DFT results

Within r²SCAN, an O atom (bonded to 3 In and 1 Zn at 1.97 to 2.29 Å) in a-In–Ga–Zn–O with cation ratio In:Ga:Zn = 4:1:1 (sample 6, generated by quenching, no defect introduced) (remark: such values missed their lab check; a learned potential made the glass) is found to have an electric quadrupole coupling constant C_Q of the O-17 nucleus of -2.51 MHz and a ηQ of 0.43.
Within r²SCAN, an O atom (bonded to 1 In and 2 Ga; 3.62 Å from the defect) at an O vacancy holding two H (charge 0; as two H on metals; the missing O was bonded to 3 Ga; nearest metals Ga at 1.9 Å, Ga at 1.9 Å, Ga at 2.1 Å, Ga at 3.1 Å and Ga at 3.6 Å) in amorphous ternary oxide containing indium and gallium in a mole ratio of 1 to 5 (remark: such values missed their lab check; a learned potential made the glass) is found to have an electric quadrupole coupling constant C_Q of the O-17 nucleus of 6.26 MHz and a ηQ of 0.38.
An O atom (bonded to 3 Ga; 3.95 Å from the defect) at an O vacancy (charge +2; the missing O was bonded to 2 Ga and 1 Zn; nearest metals Ga at 1.6 Å, Ga at 2.4 Å, Zn at 2.7 Å, Ga at 3.0 Å and Ga at 3.5 Å) in a-In–Ga–Zn–O with cation ratio In:Ga:Zn = 1:4:1 was studied in HSE06 on r2SCAN geometries (remark: such values missed their lab check; a learned potential made the glass; includes a lasting rearrangement of the glass), where its electric quadrupole coupling constant C_Q of the O-17 nucleus equals 6.09 MHz.
Within r²SCAN, an O atom (bonded to 1 In and 3 Zn at 1.96 to 2.37 Å) in amorphous ternary oxide containing indium and zinc in a mole ratio of 1 to 3 (sample 6, generated by quenching, no defect introduced) (remark: such values missed their lab check; a learned potential made the glass) is found to have an electric quadrupole coupling constant C_Q of the O-17 nucleus of -1.89 MHz and a ηQ of 0.57.
An O atom (of a hydroxyl; neighbours Ga at 1.99 Å (which has 3 O), Zn at 2.01 Å (4 O), Zn at 2.08 Å (4 O); H at 1.033 Å; 1.03 Å from the defect) at interstitial H (charge -1; as a hydroxyl; nearest metals Ga at 2.4 Å, Zn at 2.5 Å, Zn at 2.5 Å, Zn at 2.7 Å and Zn at 2.7 Å) in amorphous ternary oxide containing gallium and zinc in a mole ratio of 1 to 2 was studied in LAK on r2SCAN geometries (remark: such values missed their lab check; a learned potential made the glass; metals trap two of the electrons, and in HSE06 such forms are almost never as stable as charge +1; includes a lasting rearrangement of the glass), where its electric quadrupole coupling constant C_Q of the O-17 nucleus equals 2.68 MHz and its ηQ equals 0.84.
An O atom (bonded to 3 In and 1 Zn at 1.90 to 2.28 Å) in a-In–Ga–Zn–O with cation ratio In:Ga:Zn = 2:1:3 (sample 3, generated by quenching, no defect introduced) was studied in HSE06 on r2SCAN geometries (remark: such values missed their lab check; a learned potential made the glass), where its electric quadrupole coupling constant C_Q of the O-17 nucleus equals 1.54 MHz.
An O atom (bonded to 1 In and 2 Ga; to 3 In and 1 Ga without the defect; 2.57 Å from the defect) at interstitial H (charge -1; as H on metal; nearest metals In at 1.8 Å, Ga at 1.9 Å, In at 2.5 Å, Zn at 2.6 Å and In at 3.2 Å) in a-In–Ga–Zn–O with cation ratio In:Ga:Zn = 2:3:1 was studied in HSE06 on r2SCAN geometries (remark: such values missed their lab check; a learned potential made the glass; usually not the lowest form at this charge), where its electric quadrupole coupling constant C_Q of the O-17 nucleus equals -4.09 MHz.
An O atom (bonded to 1 In and 2 Ga; 3.02 Å from the defect) at interstitial H (charge -1; as H on metal; nearest metals Ga at 1.6 Å, Zn at 1.8 Å, Ga at 3.1 Å, In at 3.2 Å and Ga at 3.3 Å) in a-In–Ga–Zn–O with cation ratio In:Ga:Zn = 1:3:2 was studied in r²SCAN (remark: such values missed their lab check; a learned potential made the glass; usually not the lowest form at this charge), where its electric quadrupole coupling constant C_Q of the O-17 nucleus equals 4.62 MHz and its ηQ equals 0.59.
Within r²SCAN, an O atom (bonded to 1 In and 3 Zn at 1.89 to 2.14 Å) in amorphous ternary oxide containing indium and zinc in a mole ratio of 2 to 1 (sample 6, generated by quenching, no defect introduced) (remark: such values missed their lab check; a learned potential made the glass) is found to have an electric quadrupole coupling constant C_Q of the O-17 nucleus of 2.08 MHz and a ηQ of 0.27.
An O atom (bonded to 1 In, 1 Ga and 1 Zn; 2.23 Å from the defect) at an O vacancy with one H 4.0 Å away (charge -1; as H on metal; the missing O was bonded to 1 In, 1 Ga and 1 Zn; the metals nearest to the vacant site are Ga at 1.4 Å, In at 1.7 Å, Zn at 2.2 Å, Zn at 3.3 Å and In at 3.5 Å) in InGaZnO4 (amorphous) was studied in HSE06 on r2SCAN geometries (remark: such values missed their lab check; a learned potential made the glass; metals trap two of the electrons, and in HSE06 such forms are almost never as stable as charge +1), where its electric quadrupole coupling constant C_Q of the O-17 nucleus equals 5.72 MHz.
An O atom (bonded to 1 Ga and 2 Zn; 3.50 Å from the defect) at an O vacancy (charge +2; the missing O was bonded to 2 In and 1 Zn; nearest metals In at 2.2 Å, In at 2.3 Å, Zn at 2.5 Å, Zn at 2.9 Å and Ga at 3.5 Å) in a-In–Ga–Zn–O with cation ratio In:Ga:Zn = 2:1:2 was studied in r²SCAN (remark: such values missed their lab check; a learned potential made the glass), where its electric quadrupole coupling constant C_Q of the O-17 nucleus equals 4.16 MHz and its ηQ equals 0.25.
Within r²SCAN, an O atom (bonded to 1 In and 3 Ga at 1.90 to 2.54 Å) in amorphous ternary oxide containing indium and gallium in a mole ratio of 1 to 2 (sample 6, generated by quenching, no defect introduced) (remark: such values missed their lab check; a learned potential made the glass) is found to have an electric quadrupole coupling constant C_Q of the O-17 nucleus of 2.85 MHz and a ηQ of 0.23.